DFT results

* (101) surface of α-cristobalite SiO2 with a single-silanol density of 4.9 nm⁻², Ti atom (in C12H21O5Ti; bonded to 2 O and 3 C, and to O of the surface) of the adsorbed product of the step O-Ti(C5Me5)(OMe)2* + O3 → O-Ti(OMe)2(C5Me5O3)* (earlier: Ti(C5Me5)(OMe)3 binds at O-H and loses OMe as MeOH), coverage 0.61 × 10¹⁴ cm⁻²: HSE06 ΔSCF on r2SCAN+rVV10 geometries (remark: its lab check passed, but had no case like this; its calibration, in a metal, may not carry over; the product may have lower forms; less sure for a transition metal in a compound) EB(Ti 2p3/2) (adsorbate-free surface E_vac = 0, calibrated to one experimental line) 462.32 eV
* bare (-111) surface of monoclinic ZrO2, etch step *OH + *OH → *O + H2O(g) (H2O forming from OH and a neighbouring OH; once the site has reacted with 2 HCl), 1.33 nm² slab cell: RPBE//r2SCAN+rVV10 (remark: not checked against measurements; other bonds change too; the initial surface may have a lower form) ΔE_rxn (separated products, best site found) 0.77 eV
* amorphous indium gallium zinc oxide with an atomic ratio of In:Ga:Zn = 5:1:6, Ga atom (bonded to 5 O; to 4 O without the defect; 3.47 Å from the defect) at an O vacancy holding two H (charge 0; as two H on metals; the missing O was bonded to 4 Zn; nearest metals Zn at 1.9 Å, Zn at 1.9 Å, Zn at 1.9 Å, Zn at 2.2 Å and Ga at 3.5 Å): r²SCAN (remark: not checked against measurements; a learned potential made the glass; with the core hole its sign may differ) initial-state gallium 1s core-electron binding energy minus its mean value in the film without defects -0.29 eV, initial-state Ga 1s core-level binding energy shift relative to the same atom in the defect-free structure -0.11 eV
* Ru (P6_3/mmc), Co solute atom at the (0001) surface, Co substituting for a surface Ru atom at the foot of the close-packed A step (square microfacet), one per 8.1 Å of step, unreconstructed vicinal (01-19) surface, alternating A and B steps, mean terrace width 10.5 Å: LDA on rescaled PBEsol geometries Co site moment, m(Co) 0.0 μB
* clean Si(001)-2×1 with +3.0% in-plane biaxial strain, neutral Pb atom on Si's site, in-plane supercell area 2.51 nm²: r2SCAN+rVV10 (remark: this method missed its lab check) E_seg(9→1), top layer, negative = favourable -1.54 eV, E_seg, 9th → 2nd layer (negative if favorable) -0.42 eV, ΔE(9→3) between dimer rows, negative when favorable -0.47 eV, segregation energy from the ninth to the third atomic layer (under a dimer row), negative if favourable -0.14 eV, ΔE(9→4) between dimer rows, negative when favorable -0.34 eV, E(layer 4, under a dimer row) − E(layer 9) 0.13 eV
* wurtzite AlN (P6_3mc), Zn–vacancy defect pair (ZnAl–VN), charge +1, spin 1/2, about Cs symmetry, nucleus: Al with 4 N at 1.87 to 1.92 Å, 2.99 Å from the atom with the most spin, mean of 2 alike: r2SCAN on HSE06 geometries (remark: rough, as it's sensitive to the k-mesh; the isotropic part lacks core polarization) ²⁷Al isotropic hyperfine coupling constant 11.3 MHz, b(²⁷Al) = (A∥ − A_iso)/2 0.73 MHz
* adsorbate-free monoclinic HfO2(-111), band of the rock of CH3 bonded to N (the highest in wavenumber of 3 such; 2 modes per cell) at the reacting site after the step SiMe2(NMe2)2 → SiMe2(NMe2)* + NMe2*, 1.3 nm² per periodic cell: GGA-PBEsol (remark: not checked against measurements; the product may have lower forms) IR intensity per cell with the field normal to the surface 34 km/mol
* monoclinic Ga2O3, S–vacancy defect pair (SO–VGa), CN(Ga site) = 4 O at 1.84 Å on average, CN(O site) = 3 Ga at 1.91 Å on average, total moment 0 μ_B in the -1 charge state and 1 μ_B in the -2 charge state, using the metastable structure of the -1 charge state: r²SCAN (remark: the same atoms are lower as another defect; one charge is never the lowest (negative U)) mass-weighted atomic displacement between the relaxed -1 and -2 charge states 4.74 amu^½ Å, peak atomic displacement for the -1/-2 charge-state pair 0.74 angstrom